Computed values

HgZnS2 in Cm, +3% uniaxial strain along [010], other dimensions held by DFT-PBEsol -> mean electron mass 0.07 electron masses